Calculated properties

| Formula | Symmetry | Theory | Result |
|---|---|---|---|
| C13H28N2O13 | P1 | hybrid DFT (HSE06) | calculated min. direct gap 7.14 eV; calculated band gap including spin-orbit coupling 6.97 eV |
| orthorhombic FeCrTa2 | Cmcm | DFT (r2SCAN) | 5d orbital population per Ta atom (occupied states) 4.0; E_F-referenced center of mass of the occupied Ta 5d partial DOS -2.33 eV; 3d orbital population per Cr atom (occupied states) 5.1; E_F-referenced center of mass of the occupied Cr 3d partial DOS -2.02 eV; 3d orbital population per Fe atom (occupied states) 6.8; E_F-referenced center of mass of the occupied Fe 3d partial DOS -2.40 eV |
| CuAu6Al2 | Fmmm | DFT (r2SCAN) | bulk modulus B_0 145 GPa |
| hexagonal Al3IrNi2Ti3 | P-62m | DFT (r2SCAN) | Curie point 62 K; T_MFA 101 K; Θ_CW 100 K; spin-wave bandwidth 251 meV |